DFT results

1. amorphous In-Ga oxide (In:Ga = 2:1), In atom (bonded to 6 O at 2.10 to 2.43 Å), defect-free, quenched sample 5: r2SCAN with semicore states (remark: such values missed their lab check, which had only other elements; a learned potential made the glass) quadrupole coupling constant C_Q of ¹¹⁵In 255 MHz
2. amorphous oxide of In and Zn in the atomic ratio 5:1, In atom (bonded to 5 O at 2.03 to 2.26 Å), defect-free, melt-quenched sample 6: LAK on r2SCAN geometries (remark: such values missed their lab check, which had only other elements; a learned potential made the glass) quadrupole coupling constant C_Q of ¹¹⁵In 150 MHz
3. amorphous oxide of In and Ga in the atomic ratio 3:1, In atom (bonded to 6 O at 2.12 to 2.28 Å), defect-free, melt-quenched sample 5: LAK on r2SCAN geometries (remark: such values missed their lab check, which had only other elements; a learned potential made the glass) quadrupole coupling constant C_Q of ¹¹⁵In 112 MHz
4. amorphous In-Zn oxide (In:Zn = 2:1), In atom (bonded to 6 O at 2.13 to 2.41 Å), defect-free, quenched sample 7: r2SCAN with semicore states (remark: such values missed their lab check, which had only other elements; a learned potential made the glass) quadrupole coupling constant C_Q of ¹¹⁵In 147 MHz
5. amorphous In-Ga oxide (In:Ga = 1:1), In atom (bonded to 5 O and 1 H; to 5 O without the defect; 2.02 Å from the defect) at an O vacancy with one H 2.4 Å away (charge -1; as H on metal; the missing O was bonded to 1 In and 2 Ga; the metals nearest to the vacant site are Ga at 1.3 Å, In at 1.9 Å, Ga at 2.2 Å, Ga at 3.6 Å and In at 3.6 Å): HSE06 on r2SCAN geometries (remark: such values missed their lab check, which had only other elements; a learned potential made the glass; metals trap two of the electrons, and in HSE06 such forms are almost never as stable as charge +1) quadrupole coupling constant C_Q of ¹¹⁵In 283 MHz
6. amorphous In2O3, In atom (bonded to 5 O; 3.37 Å from the defect) at an O vacancy (charge +2; the missing O was bonded to 3 In; nearest metals In at 2.3 Å, In at 2.4 Å, In at 3.3 Å, In at 3.4 Å and In at 4.0 Å): HSE06 on r2SCAN geometries (remark: such values missed their lab check, which had only other elements; a learned potential made the glass; includes a lasting rearrangement of the glass) quadrupole coupling constant C_Q of ¹¹⁵In 195 MHz
7. amorphous indium gallium zinc oxide with an atomic ratio of In:Ga:Zn = 3:1:1, In atom (bonded to 5 O; 3.23 Å from the defect) at an O vacancy (charge +2; the missing O was bonded to 2 In, 1 Ga and 1 Zn; nearest metals Zn at 2.3 Å, In at 2.5 Å, In at 2.7 Å, Ga at 2.9 Å and In at 3.1 Å): LAK on r2SCAN geometries (remark: such values missed their lab check, which had only other elements; a learned potential made the glass) quadrupole coupling constant C_Q of ¹¹⁵In 140 MHz
8. amorphous indium gallium zinc oxide with an atomic ratio of In:Ga:Zn = 2:1:3, In atom (bonded to 5 O and 1 H; to 6 O without the defect; 2.23 Å from the defect) at an O vacancy holding one H (charge +1; as H on metal; the missing O was bonded to 1 In, 1 Ga and 2 Zn; nearest metals Zn at 1.8 Å, Zn at 1.9 Å, In at 2.2 Å, Ga at 2.3 Å and Zn at 3.4 Å): LAK on r2SCAN geometries (remark: such values missed their lab check, which had only other elements; a learned potential made the glass) quadrupole coupling constant C_Q of ¹¹⁵In 334 MHz
9. amorphous indium gallium zinc oxide with an atomic ratio of In:Ga:Zn = 3:2:1, In atom (bonded to 6 O; 2.50 Å from the defect) at interstitial H (charge +1; as a hydroxyl; nearest metals Zn at 2.4 Å, In at 2.5 Å, Zn at 2.5 Å, Ga at 2.6 Å and Zn at 2.7 Å): HSE06 on r2SCAN geometries (remark: such values missed their lab check, which had only other elements; a learned potential made the glass) quadrupole coupling constant C_Q of ¹¹⁵In -81 MHz
10. amorphous indium gallium zinc oxide with an atomic ratio of In:Ga:Zn = 10:1:1, In atom (bonded to 5 O; 3.51 Å from the defect) at an O vacancy holding one H (charge -1; as H on metal; the missing O was bonded to 4 In; nearest metals In at 1.7 Å, In at 1.9 Å, In at 2.6 Å, In at 2.6 Å and In at 4.0 Å): r2SCAN meta-GGA (remark: such values missed their lab check, which had only other elements; a learned potential made the glass; it may ionize in a larger cell; metals trap two of the electrons, and in HSE06 such forms are almost never as stable as charge +1) quadrupole coupling constant C_Q of ¹¹⁵In 317 MHz, EFG asymmetry parameter η 0.65
11. low-density amorphous structure of InGaZnO4 at 5.24 grams per cubic centimetre, In atom (bonded to 6 O; to 7 O without the defect; 2.47 Å from the defect) at an O vacancy (charge +2; the missing O was bonded to 1 In, 1 Ga and 1 Zn; nearest metals Ga at 2.4 Å, In at 2.5 Å, Zn at 2.6 Å, Ga at 2.8 Å and Zn at 3.3 Å): r2SCAN meta-GGA (remark: such values missed their lab check, which had only other elements; a learned potential made the glass) quadrupole coupling constant C_Q of ¹¹⁵In 238 MHz, EFG asymmetry parameter η 0.79
12. amorphous oxide of In and Zn in the atomic ratio 1:1, In atom (bonded to 6 O; 3.73 Å from the defect) at an O vacancy with one H 2.2 Å away (charge -1; as H on metal; the missing O was bonded to 2 In and 1 Zn; the metals nearest to the vacant site are In at 1.6 Å, In at 1.8 Å, Zn at 2.3 Å, In at 3.2 Å and In at 3.3 Å): r2SCAN meta-GGA (remark: such values missed their lab check, which had only other elements; a learned potential made the glass; the structure isn't a minimum in HSE06; it may ionize in a larger cell; metals trap two of the electrons, and in HSE06 such forms are almost never as stable as charge +1) quadrupole coupling constant C_Q of ¹¹⁵In 237 MHz, EFG asymmetry parameter η 0.53